Simulation summary

r2SCAN+rVV10 shifted to the HSE06 gap run on YOAt (P4/nmm, No. 129) finished: onset of direct absorption at 1 per μm = 4.07 eV, computed onset above band gap = 0.46 eV, onset of direct absorption at 10 per μm = 4.42 eV, direct absorption at 589 nm = 0.00 per μm, efficiency of an ideal solar cell 0.5 μm thick by direct absorption = 0.0 %
r2SCAN shifted to the HSE06 gap run on Pb2ZrTiO6 (P4mm, No. 99) finished: onset of direct absorption at 1 per μm = 3.96 eV, computed onset above band gap = 0.49 eV, onset of direct absorption at 10 per μm = 4.44 eV, direct absorption at 589 nm = 0.00 per μm, efficiency of an ideal solar cell 0.5 μm thick by direct absorption = 0.0 %
r2SCAN+rVV10 shifted to the HSE06 gap run on SiSe2 (P21/c, No. 14) finished: onset of direct absorption at 1 per μm = 3.43 eV, computed onset above band gap = 0.34 eV, onset of direct absorption at 10 per μm = 3.73 eV, direct absorption at 589 nm = 0.00 per μm, efficiency of an ideal solar cell 0.5 μm thick by direct absorption = 1.7 %
r2SCAN shifted to the HSE06 gap run on Bi2(SO4)3 (P21/c, No. 14) finished: onset of direct absorption at 1 per μm = 5.74 eV, computed onset above band gap = 0.11 eV, onset of direct absorption at 10 per μm = 5.91 eV, direct absorption at 589 nm = 0.00 per μm, efficiency of an ideal solar cell 0.5 μm thick by direct absorption = 0.0 %
r2SCAN shifted to the HSE06 gap run on In3O3(PO4) (R3m, No. 160) finished: onset of direct absorption at 1 per μm = 4.11 eV, computed onset above band gap = 0.27 eV, onset of direct absorption at 10 per μm = 5.24 eV, direct absorption at 589 nm = 0.00 per μm, efficiency of an ideal solar cell 0.5 μm thick by direct absorption = 0.0 %
r2SCAN shifted to the HSE06 gap + spin-orbit coupling run on TlH5P2O8 (C2/c, No. 15) finished: onset of direct absorption at 1 per μm = 6.19 eV, computed onset above band gap = 0.00 eV, onset of direct absorption at 10 per μm = 6.34 eV, direct absorption at 589 nm = 0.00 per μm, efficiency of an ideal solar cell 0.5 μm thick by direct absorption = 0.0 %
r2SCAN shifted to the HSE06 gap run on CuAuF5 (P-1) finished: onset of direct absorption at 1 per μm = 3.20 eV, computed onset above band gap = 0.02 eV, onset of direct absorption at 10 per μm = 3.37 eV, direct absorption at 589 nm = 0.00 per μm, efficiency of an ideal solar cell 0.5 μm thick by direct absorption = 2.8 %
r2SCAN+rVV10 shifted to the HSE06 gap run on Cu(NH3)2CO3 (P21/c, No. 14) finished: onset of direct absorption at 1 per μm = 3.89 eV, computed onset above band gap = 0.00 eV, onset of direct absorption at 10 per μm = 4.98 eV, direct absorption at 589 nm = 0.00 per μm, efficiency of an ideal solar cell 0.5 μm thick by direct absorption = 0.1 %
r2SCAN shifted to the HSE06 gap run on ordered LiBr0.5Cl0.5 (P3m1, No. 156) finished: onset of direct absorption at 1 per μm = 6.39 eV, computed onset above band gap = 0.04 eV, onset of direct absorption at 10 per μm = 7.37 eV, direct absorption at 589 nm = 0.00 per μm, efficiency of an ideal solar cell 0.5 μm thick by direct absorption = 0.0 %
r2SCAN shifted to the HSE06 gap run on Sr5Ga2F16 (Ccce, No. 68) finished: onset of direct absorption at 1 per μm = 8.82 eV, computed onset above band gap = 0.11 eV, onset of direct absorption at 10 per μm = 9.66 eV, direct absorption at 589 nm = 0.00 per μm, efficiency of an ideal solar cell 0.5 μm thick by direct absorption = 0.0 %
r2SCAN+rVV10 shifted to the HSE06 gap run on TlLaGeS4 (P21/m, No. 11) finished: onset of direct absorption at 1 per μm = 3.42 eV, computed onset above band gap = 0.53 eV, onset of direct absorption at 10 per μm = 3.94 eV, direct absorption at 589 nm = 0.00 per μm, efficiency of an ideal solar cell 0.5 μm thick by direct absorption = 2.0 %
r2SCAN+U shifted to the HSE06 gap run on Ba2Co(BO3)2 (C2/m, No. 12) finished: onset of direct absorption at 1 per μm = 5.21 eV, computed onset above band gap = 0.57 eV, onset of direct absorption at 10 per μm = 6.24 eV, direct absorption at 589 nm = 0.00 per μm, efficiency of an ideal solar cell 0.5 μm thick by direct absorption = 0.0 %
r2SCAN shifted to the HSE06 gap + spin-orbit coupling run on BiAlV2O8 (P-3m1, No. 164) finished: onset of direct absorption at 1 per μm = 3.56 eV, computed onset above band gap = 0.20 eV, onset of direct absorption at 10 per μm = 3.90 eV, direct absorption at 589 nm = 0.00 per μm, efficiency of an ideal solar cell 0.5 μm thick by direct absorption = 1.0 %
r2SCAN shifted to the HSE06 gap + spin-orbit coupling run on KTlH2Cl4 (I422, No. 97) finished: onset of direct absorption at 1 per μm = 4.49 eV, computed onset above band gap = 0.06 eV, onset of direct absorption at 10 per μm = 5.04 eV, direct absorption at 589 nm = 0.00 per μm, efficiency of an ideal solar cell 0.5 μm thick by direct absorption = 0.0 %
r2SCAN+rVV10 shifted to the HSE06 gap run on C10H18Cl3N2O5Tb (P-1, No. 2) (remark: 4f levels left out) finished: onset of direct absorption at 1 per μm = 3.92 eV, computed onset above band gap = 0.02 eV, onset of direct absorption at 10 per μm = 4.00 eV, direct absorption at 589 nm = 0.00 per μm, efficiency of an ideal solar cell 0.5 μm thick by direct absorption = 0.1 %
r2SCAN+rVV10 shifted to the HSE06 gap run on C6H7CdI2NO (P-1, No. 2) finished: onset of direct absorption at 1 per μm = 3.80 eV, computed onset above band gap = 0.15 eV, onset of direct absorption at 10 per μm = 4.31 eV, direct absorption at 589 nm = 0.00 per μm, efficiency of an ideal solar cell 0.5 μm thick by direct absorption = 0.4 %
r2SCAN shifted to the HSE06 gap run on CaGeF6 (P312, No. 149) finished: onset of direct absorption at 1 per μm = 9.19 eV, computed onset above band gap = 0.27 eV, onset of direct absorption at 10 per μm = 9.59 eV, direct absorption at 589 nm = 0.00 per μm, efficiency of an ideal solar cell 0.5 μm thick by direct absorption = 0.0 %
r2SCAN shifted to the HSE06 gap run on EuAl2O(BO3)2 (R32, No. 155) finished: onset of direct absorption at 1 per μm = 4.50 eV, computed onset above band gap = 1.67 eV, onset of direct absorption at 10 per μm = 4.66 eV, direct absorption at 589 nm = 0.00 per μm, efficiency of an ideal solar cell 0.5 μm thick by direct absorption = 1.2 %
r2SCAN shifted to the HSE06 gap run on NaSeF5 (Pnma, No. 62) finished: onset of direct absorption at 1 per μm = 7.00 eV, computed onset above band gap = 0.03 eV, onset of direct absorption at 10 per μm = 7.03 eV, direct absorption at 589 nm = 0.00 per μm, efficiency of an ideal solar cell 0.5 μm thick by direct absorption = 0.0 %
r2SCAN shifted to the HSE06 gap run on Rb2NbOF5 (I4mm, No. 107) finished: onset of direct absorption at 1 per μm = 6.67 eV, computed onset above band gap = 0.20 eV, onset of direct absorption at 10 per μm = 7.61 eV, direct absorption at 589 nm = 0.00 per μm, efficiency of an ideal solar cell 0.5 μm thick by direct absorption = 0.0 %
r2SCAN+U shifted to the HSE06 gap run on MnH2Se2O8 (P21/c, No. 14) finished: onset of direct absorption at 1 per μm = 4.49 eV, computed onset above band gap = 0.57 eV, onset of direct absorption at 10 per μm = 5.16 eV, direct absorption at 589 nm = 0.00 per μm, efficiency of an ideal solar cell 0.5 μm thick by direct absorption = 0.0 %
r2SCAN+U shifted to the HSE06 gap run on Y2CoGeO6 (P21/c) finished: onset of direct absorption at 1 per μm = 4.83 eV, computed onset above band gap = 0.41 eV, onset of direct absorption at 10 per μm = 5.93 eV, direct absorption at 589 nm = 0.00 per μm, efficiency of an ideal solar cell 0.5 μm thick by direct absorption = 0.0 %
r2SCAN shifted to the HSE06 gap run on RbK2VO4 (I-42m, No. 121) finished: onset of direct absorption at 1 per μm = 5.55 eV, computed onset above band gap = 0.11 eV, onset of direct absorption at 10 per μm = 5.66 eV, direct absorption at 589 nm = 0.00 per μm, efficiency of an ideal solar cell 0.5 μm thick by direct absorption = 0.0 %
r2SCAN shifted to the HSE06 gap run on InNbO4 (Pnc2, No. 30) finished: onset of direct absorption at 1 per μm = 4.99 eV, computed onset above band gap = 0.09 eV, onset of direct absorption at 10 per μm = 5.20 eV, direct absorption at 589 nm = 0.00 per μm, efficiency of an ideal solar cell 0.5 μm thick by direct absorption = 0.0 %
r2SCAN+U shifted to the HSE06 gap run on FeInF6 (P-31c) finished: onset of direct absorption at 1 per μm = 5.44 eV, computed onset above band gap = 0.04 eV, onset of direct absorption at 10 per μm = 6.10 eV, direct absorption at 589 nm = 0.00 per μm, efficiency of an ideal solar cell 0.5 μm thick by direct absorption = 0.0 %
r2SCAN+rVV10 shifted to the HSE06 gap run on C16H12O10 (P-1, No. 2) finished: onset of direct absorption at 1 per μm = 3.68 eV, computed onset above band gap = 0.03 eV, onset of direct absorption at 10 per μm = 3.87 eV, direct absorption at 589 nm = 0.00 per μm, efficiency of an ideal solar cell 0.5 μm thick by direct absorption = 0.6 %
r2SCAN+rVV10 shifted to the HSE06 gap run on C15H14O5S (P-1, No. 2) finished: onset of direct absorption at 1 per μm = 3.77 eV, computed onset above band gap = 0.22 eV, onset of direct absorption at 10 per μm = 3.82 eV, direct absorption at 589 nm = 0.00 per μm, efficiency of an ideal solar cell 0.5 μm thick by direct absorption = 0.4 %
r2SCAN+rVV10 shifted to the HSE06 gap run on C15H15ClO6 (P21, No. 4) finished: onset of direct absorption at 1 per μm = 5.30 eV, computed onset above band gap = 0.01 eV, onset of direct absorption at 10 per μm = 5.42 eV, direct absorption at 589 nm = 0.00 per μm, efficiency of an ideal solar cell 0.5 μm thick by direct absorption = 0.0 %
r2SCAN+rVV10 shifted to the HSE06 gap run on TlPb2InCl8 (P2/m, No. 10) finished: onset of direct absorption at 1 per μm = 3.59 eV, computed onset above band gap = 0.38 eV, onset of direct absorption at 10 per μm = 4.64 eV, direct absorption at 589 nm = 0.00 per μm, efficiency of an ideal solar cell 0.5 μm thick by direct absorption = 1.0 %
r2SCAN shifted to the HSE06 gap run on NH4Ge3O4(BO4) (P-1, No. 2) finished: onset of direct absorption at 1 per μm = 5.95 eV, computed onset above band gap = 0.65 eV, onset of direct absorption at 10 per μm = 6.61 eV, direct absorption at 589 nm = 0.00 per μm, efficiency of an ideal solar cell 0.5 μm thick by direct absorption = 0.0 %
r2SCAN+rVV10 shifted to the HSE06 gap run on K2PaCl6 (C2/m, No. 12) finished: onset of direct absorption at 1 per μm = 4.69 eV, computed onset above band gap = 1.28 eV, onset of direct absorption at 10 per μm = 4.86 eV, direct absorption at 589 nm = 0.00 per μm, efficiency of an ideal solar cell 0.5 μm thick by direct absorption = 0.1 %
r2SCAN+U shifted to the HSE06 gap run on Na2Fe(AsO4)(CO3) (P21/m, No. 11) finished: onset of direct absorption at 1 per μm = 3.99 eV, computed onset above band gap = 0.48 eV, onset of direct absorption at 10 per μm = 4.68 eV, direct absorption at 589 nm = 0.00 per μm, efficiency of an ideal solar cell 0.5 μm thick by direct absorption = 0.2 %